formula; system; functional; remark; result
amorphous multicomponent oxide with In, Ga and Zn cations in a mole ratio of 1:4:1; "O atom (bonded to 2 Ga and 1 Zn; 3.89 Å from the defect) at an O vacancy (charge +2; the missing O was bonded to 2 Ga and 1 Zn; nearest metals Zn at 2.0 Å, Ga at 2.4 Å, Ga at 3.0 Å, Zn at 3.5 Å and In at 3.6 Å)"; LAK on r2SCAN geometries; "such values missed their lab check; a learned potential made the glass"; C_Q (e²qQ/h) of ¹⁷O 5.36 MHz
the reactant complex of the gas-phase protolysis Zr(CH3O)3Cl + CH3OH → Zr(CH3O)4 + HCl; singlet; PW6B95-D3(BJ)//ωB97X-D3(BJ); not checked against measurements; relative enthalpy ΔH at 298 K (isolated reactants taken as zero) -48.5 kJ mol⁻¹
2H-aluminium nitride; sodium substitutional on aluminum (NaAl), charge -1, spin 1/2, about Cs symmetry, nucleus: Na with 4 N at 2.17 to 2.22 Å, part of the defect, 2.22 Å from the atom with the most spin; PBEsol on HSE06 geometries; the isotropic part lacks core polarization; "²³Na Fermi contact term -17.4 MHz; axial component (A∥ − A_iso)/2 of the sodium-23 hyperfine tensor 11.4 MHz"
layered hexagonal (held flat) AlN with Mg on 16.7% of the cation sites and Ge on 16.7% of the cation sites; stress-free, one quasi-random Al32Mg8Ge8N48 cell; GGA-PBEsol; not checked against measurements; "a lattice parameter 3.344 angstrom; lattice parameter c 4.231 angstrom"
Ir(CH2CHCH2)(CO)3 + N2H4 → Ir(CH2CHCH2)(NH2)2(CO)3 (gas phase, oxidative addition); -; transition-state theory with Eckart tunneling on ωB97M-V//ωB97X-D3(BJ); "this method missed its lab check on rates; may be far slower at low pressure"; "log10 of the bimolecular rate constant in cm³/(molecule·s) at 100 °C (high-pressure limit) -47.2; log10 of the bimolecular rate constant in cm³/(molecule·s) at 200 °C (high-pressure limit) -39.9; log10 of the bimolecular rate constant in cm³/(molecule·s) at 300 °C (high-pressure limit) -35.1; log10 of the bimolecular rate constant in cm³/(molecule·s) at 400 °C (high-pressure limit) -31.7"
amorphous ternary oxide containing indium and zinc in a mole ratio of 1 to 3; "O atom (bonded to 4 Zn; 3.26 Å from the defect) (the lower in coupling of 2 such) at an O vacancy with one H 3.5 Å away (charge -1; as H on metal; the missing O was bonded to 1 In and 3 Zn; the metals nearest to the vacant site are Zn at 1.5 Å, Zn at 2.0 Å, Zn at 2.1 Å, In at 2.1 Å and In at 3.5 Å)"; HSE06 on r2SCAN geometries; "such values missed their lab check; a learned potential made the glass; it may ionize in a larger cell; metals trap two of the electrons, and in HSE06 such forms are almost never as stable as charge +1"; C_Q (e²qQ/h) of ¹⁷O -1.83 MHz
2×2 adatom structure of clean Ge(111); "reaction SiH2I2(g) → SiH2I* + I* (dissociative adsorption; SiH2I goes to the Ge rest atom and I to the Ge adatom) at an adatom and the nearest rest atom (bare Ge and bare Ge), 1.66 nm² cell"; transition-state theory on HSE06-D3(BJ)//r2SCAN+rVV10; r2SCAN+rVV10 missed its lab check on barriers; "log10(rate/s⁻¹) per free site from the gas at 1 Torr, 500 °C 3.9; log10 k (s⁻¹) for barrier crossing from the adsorbed state, 300 °C 10.3; log10 k (s⁻¹) for barrier crossing from the adsorbed state, 400 °C 10.6; log10 k (s⁻¹) for barrier crossing from the adsorbed state, 500 °C 10.7"
TiO2(101) (anatase, clean surface); "O atom (bonded to H and O, and to Ti of the surface; donating an H bond to O) of intact adsorbed H2O2, coverage 0.86 per nm²"; r2SCAN on r2SCAN+rVV10 geometries; -; Q_Bader of O (ground state) -0.70 e
InGaZnO4 (amorphous, surface OH: 6.9 nm⁻²); "band of the scissor of CH2 bonded to C and N (mixed with the antisymmetric deformation of CH3 bonded to C; 2 modes per cell) at the reacting site before the step O-H* + O-SiH2(NEt2)* → (O)2SiH2* + HNEt2 (earlier: SiH2(NEt2)2 binds at O-H and loses NEt2 as HNEt2), 1.2 nm² cell"; r2SCAN+rVV10; "such values missed their lab check in r2SCAN+rVV10; one small patch, and a learned potential made the glass"; "harmonic freq. (intensity-weighted avg.) 1492 cm^-1; harmonic frequency with H replaced by D 1084 cm^-1"
amorphous ternary oxide containing indium and gallium in a mole ratio of 1 to 2; "O atom (bonded to 3 Ga; 2.96 Å from the defect) at interstitial H (charge -1; as a hydroxyl; nearest metals Ga at 2.4 Å, In at 2.8 Å, Ga at 2.9 Å, Ga at 3.1 Å and Ga at 3.4 Å)"; r²SCAN; "not checked against measurements; a learned potential made the glass; metals trap two of the electrons, and in HSE06 such forms are almost never as stable as charge +1; without the cell's charged background, about 0.2 eV higher per unit of positive charge; with the core hole its sign may differ"; "initial-state ΔBE(O 1s) vs. the O mean in the defect-free film -0.11 eV; initial-state ΔBE(O 1s) vs. the same atom without the defect 0.15 eV"
polar Pca2₁ ZrO2 containing Y on 12.5% of cation sites together with compensating O-site vacancies on 3.12% of O sites; (001) film at -2% biaxial strain, one quasi-random Zr28Y4O62 cell; r2SCAN+rVV10; "not checked against measurements; a more distorted form of the stress-free polar phase is lower; linear only in small fields"; "tr(ε^S)/3 (static, relative) 31.5; film k value (static, out-of-plane, fixed strain) 50.9; ε_a at fixed strain (static, long axis) 19.4; static dielectric constant along b at fixed strain 24.3; clamped static relative permittivity along the polar axis c 50.9"
Sn solute at the CSL-matched Mo(110)‖Ti(0001) interface; one solute atom per 1.05 nm², matched at 15:14 surface cells, rotated by 0.4°, Ti strained by 1.4% and -0.6%; GGA-PBEsol; "the same calculation in r2SCAN missed its lab check; an idealized interface, with no sites tried inside the Ti; the partner has distorted; a lower, rearranged form isn't counted"; solute-induced change in the work of separation per solute atom in the Rice-Wang model, solute on the Ti side after fracture (negative = embrittling) -0.91 eV
single Co adatom on 1 ML pseudomorphic Ru/Mo(110); -; GGA-PBEsol; "the same calculation in r2SCAN+rVV10 missed its lab check on metal adatoms; the adatom is partly embedded, or the surface buckles under it; probably depends on the cell's size; the added element's arrangement is assumed"; adatom binding energy relative to the free atom (negative = bound) -4.924 eV
step Rh(acac)3* → Rh(acac)2* + acac* on the (111) face of rhodium precovered by 5.7 CO adsorbates per nm²; 1.57 nm² cell, acac: acetylacetonate; harmonic transition-state theory on RPBE//rev-vdW-DF2; "the saddle has no imaginary mode on a rigid slab; any barrier to entering the layer is left out; DFT didn't follow the whole path; may be too fast, as any rise to the separated fragments isn't counted"; log₁₀ of the reaction probability per gas-surface collision at 300 °C, without blocking by the layer -45.4
the gas-phase protolysis IrHF5 + H2 → IrH2F4 + HF; -; PBE0-D3(BJ) on a saddle from the learned potential OrbMol-v2; "not checked against measurements; DFT didn't confirm this saddle; a far lower saddle may exist; strong spin-orbit coupling is left out"; transition-state electronic energy relative to the separated reactants (doublet path, step 2 of 2) 33.5 kJ/mol
α-quartz silicon dioxide; nitrogen-sodium pair (N_O–Na_i), in its lowest form at each charge; HSE; not checked against measurements; "transition level ε(0/+) measured from the VBM 2.53 eV; d(E_T − E_V)/dp, +1/0 level 33 meV/GPa; pressure coefficient of the energy separation from the (+1/0) level up to the CBM 73 meV/GPa"
bare bixbyite In2O3(111); "N atom (bonded to 2 C and Hf, and to In of the surface; one of 2 alike) of intact adsorbed Hf(NMe2)4, coverage 0.56 per nm²"; r2SCAN ΔSCF on r2SCAN+rVV10 geometries; its lab check passed, but had no case like this; N 1s BE (vs. E_vac of the adsorbate-free surface, one-point calibration to experiment) 403.71 eV
anatase TiO2 with 4 Ti replaced by Sb and 1 Ti vacancy per 12 f.u.; lowest arrangement found, stress-free, space group P1, the ideal anatase cell's axes a ≤ b, single domain at 0 K and fixed strain; DFT-LDA; the same calculation in r2SCAN+rVV10 missed its lab check; "average total (electronic + ionic) dielectric constant 19.3; static dielectric constant ε_0 in the a direction 22.8; static permittivity in the b direction 19.6; static k value in the c direction 15.4"
cubic diamond (carbon); beryllium-hydrogen pair (Be_C–H_i), charge 0, spin 1/2, about Cs symmetry, nucleus: C with 3 C at 1.50 to 1.51 Å, 1 H at 1.65 Å and 1 Be at 1.80 Å, with the most spin; PBEsol on HSE06 geometries; probably depends on the cell's size; "¹³C isotropic hyperfine parameter a_iso 30.2 MHz; dipolar ¹³C hyperfine coupling constant T (A∥ = a_iso + 2T) 22.1 MHz; local spin population from Voronoi analysis 0.171 electrons"
isolated Ag adatom on strained Ta(110) (in-plane ε_xx = ε_yy = −3%); -; r2SCAN+rVV10; this method missed its lab check on metal adatoms; adatom binding energy relative to the free atom (negative = bound) -3.513 eV
Mn(C2H7NO)2(H2O)2²⁺ (aq); "distorted octahedral, sextet, ligand bound by 2 alcohol OH and 2 amine N, protonated at coordinated alcohol O ×2; ligand, in any protonation state: ethanolamine"; ωB97M-V/SMD//B3LYP-D4 with no outer waters; -; "Wiberg bond index between Mn and the amine N of the ligand 0.20; Wiberg bond order from Mn to the ligand's alcohol OH 0.13; Mn–OH2 Wiberg bond index 0.15"
amorphous ternary oxide containing indium and zinc in a mole ratio of 1 to 2; "Zn atom (neighbours O at 1.93, 1.94 and 1.95 Å; H at 1.65 Å; nearest metal In at 2.91 Å; 1.65 Å from the defect) at an O vacancy holding two H (charge +2; as one H on metal and a hydroxyl; the missing O was bonded to 2 In and 1 Zn; nearest metals Zn at 1.9 Å, In at 2.0 Å, In at 2.0 Å, In at 3.2 Å and Zn at 3.9 Å)"; r²SCAN; "such values missed their lab check; a learned potential made the glass"; "⁶⁷Zn NMR quadrupolar coupling parameter C_Q 10.2 MHz; η_Q 0.48"
the aqueous cleavage of the Si-O bond of Si(CH3)F2-OSiH3 (a cluster model of a low-k organosilicate) by HF with H3O⁺; 3 further explicit waters, etchant at 1 mol/L, its parts already together, associative path; ωB97M-V/SMD//B3LYP-D4; this method missed its lab check; "gas-phase electronic contribution to ΔG‡ at 25 °C -17.0 kJ mol⁻¹; solvation contribution to the Gibbs free energy of activation (implicit solvent, 25 °C) 10.3 kJ mol⁻¹; ZPE contribution to ΔG‡ at 25 °C 12.3 kJ mol⁻¹; thermal contribution to the activation enthalpy (excluding zero-point energy) at 25 °C -1.2 kJ mol⁻¹; contribution of the entropy of activation to ΔG‡ at 25 °C (−TΔS‡) 58.8 kJ mol⁻¹"
bare (001) surface of monoclinic HfO2; C atom (bonded to O and Mo, and to O of the surface) of intact adsorbed Mo(CO)6, coverage 0.95 per nm²; HSE06 ΔSCF on r2SCAN+rVV10 geometries; "not checked against measurements; the surface is metastable, as it has a lower form; a bond of the surface opens"; core-level C 1s binding-energy shift relative to C bonded to O and Mo in gaseous hexacarbonylmolybdenum -0.87 eV
reaction CpH* → (Cp)* + H* on Si-terminated HfSi(210) (axes b < c < a); -; RPBE//rev-vdW-DF2; the saddle is mainly another motion than the bond's breaking; "forward barrier E_a,fwd, referenced to the adsorbed reactant 0.22 eV; TS energy vs. gas-phase reactant 0.31 eV"
the gas-phase dissociative electron attachment e⁻ + CrCp(CO)(NO) → CrCp(NO)⁻ + CO; -; B2GP-PLYP-D3(BJ)//ωB97X-D3(BJ); not checked against measurements; E_th (thermochemical, 0 K) -0.27 eV
amorphous ternary oxide containing gallium and zinc in a mole ratio of 5 to 1; "Ga atom (bonded to 5 O; 3.38 Å from the defect) at an O vacancy (charge +2; the missing O was bonded to 2 Ga and 1 Zn; nearest metals Ga at 1.6 Å, Ga at 2.4 Å, Zn at 2.8 Å, Ga at 3.4 Å and Ga at 3.6 Å)"; HSE06 on r2SCAN geometries; "such values missed their lab check; a learned potential made the glass"; NQCC C_Q for Ga-71 5.7 MHz
V_O defect in the interface region of HfSiO4 on Si(001); 4.0 Å into the amorphous HfSiO4 from interface 1, the upper (001) face of Si against HfSiO4, at a site bonded to 2 Hf + 1 Si, Fermi level at the VBM of Si, against O2 molecules; HISS; "one site in one model; not checked against measurements"; "E^f (q = +1) 5.02 eV; E^f (q = 0) 6.21 eV"
bare tetragonal SrTiO3(001), TiO2-ended; recoil ejection of O from the surface, kick along the outward normal to the O atom, which has 2 O-Sr and 2 O-Ti bonds to the surface and is outermost, 1.21 nm² cell at 0 K; PBEsol on r2SCAN geometries; not checked against measurements; vertical dissociation energy for removing a neutral oxygen atom at fixed geometry 9.06 eV
elemental silicon-I; bismuth-carbon pair (Bi_Si–C_i), net spin 1 μB at charge 0 and 0 μB at charge -1; r²SCAN; such energies were too low in their lab check; "vertical transition energy for radiative electron capture, initial charge state 0 0.14 eV; vertical optical ionization energy, electron to the conduction band, initial charge state -1 0.30 eV; vertical emission energy for recombination of a valence band hole with the defect in charge state -1 0.47 eV; vertical photoionisation energy for hole release from charge state 0 0.63 eV"
gas-phase protolysis Pt(CH3)3Cp + HCl → Pt(CH3)3Cl + CpH; -; ωB97M-V//ωB97X-D3(BJ); this method missed its lab check on transition metals' reaction enthalpies; "enthalpy change from reactants to products at 298 K 47.8 kJ mol⁻¹; ΔG of reaction at 100 °C and 1 bar 33.2 kJ mol⁻¹; ΔG of reaction at 200 °C and 1 bar 29.5 kJ mol⁻¹; ΔG of reaction at 300 °C and 1 bar 26.1 kJ mol⁻¹; ΔG of reaction at 400 °C and 1 bar 22.8 kJ mol⁻¹"
reaction N2H4* → NH2NH* + H* on Ru(0001) precovered with 2.0 TMM per nm²; 1.02 nm² cell, tmm: trimethylenemethane; r2SCAN+rVV10//rev-vdW-DF2; the same calculation in rev-vdW-DF2 missed its lab check on clean surfaces' barriers; "forward barrier E_a,fwd, referenced to the adsorbed reactant 0.73 eV; transition-state energy relative to the separately adsorbed products 1.74 eV; change in transition-state energy from the clean surface, with both energies relative to the gas 0.24 eV"